{"formula": "ordered Mg0.25Zn0.75Se", "sg": "P-43m", "case": "point defect Ir_Zn, chemically ordered alloy", "xc": "r2SCAN", "shortest Ir–Se separation, defect charge +2 [Å]": 2.40, "Ir off-site displacement, q = +2 [Å]": 0.01, "shortest Ir–Se separation, defect charge +1 [Å]": 2.45, "Ir off-site displacement, q = +1 [Å]": 0.02, "shortest Ir–Se separation, defect charge 0 [Å]": 2.51, "Ir off-site displacement, q = 0 [Å]": 0.01}
{"formula": "orthorhombic Sb2Se3", "sg": "Pnma", "case": "Ir on Sb's site, on the 4c site with 6 Se neighbours at a mean 2.95 Å", "xc": "DD-RSH-CAM", "remark": "this charge state isn't settled", "shortest Ir–Se separation, defect charge +4 [Å]": 2.43, "Ir off-site displacement, q = +4 [Å]": 1.08, "shortest Ir–Se separation, defect charge +2 [Å]": 2.43, "Ir off-site displacement, q = +2 [Å]": 1.14, "shortest Ir–Se separation, defect charge 0 [Å]": 2.43, "Ir off-site displacement, q = 0 [Å]": 0.19}